Simulation summary

* ordered Rb<sub>0.5</sub>K<sub>0.5</sub>CaF<sub>3</sub> (space group Fm-3m, #225): HSE06@PBE theoretical band gap 8.39 eV
* ordered Sn<sub>0.2</sub>Ge<sub>0.8</sub>Te (space group I4/mmm, #139), at 4 GPa: r²SCAN theoretical band gap 0.00 eV
* TlGaTi<sub>2</sub>S<sub>6</sub> (space group Pmm2, #25), -1.6% (001) biaxial strain: SCAN theoretical band gap 0.70 eV
* Ge<sub>3</sub>S<sub>2</sub>Se (space group P-3m1, #164): GW (G0W0@PBE) (remark: doubtful: the gap is so narrow that the bands may be crossed or inverted) theoretical band gap 0.13 eV
* ordered Mg<sub>0.5</sub>Zn<sub>0.5</sub>S<sub>0.5</sub>Se<sub>0.5</sub> (space group P3m1, #156): vdW-DF2 theoretical band gap 1.63 eV
* MgI2 (space group R-3m), +1.5% biaxial strain in the (0001) plane: PBEsol+D3(BJ) theoretical band gap 2.91 eV
* NaYAsBr (space group R3m, #160), -1% (0001) biaxial strain: HSE06 theoretical band gap 2.62 eV
* GeSi2N4 (space group Pm), -1.5% uniaxial strain along [100]: optB88-vdW theoretical band gap 3.88 eV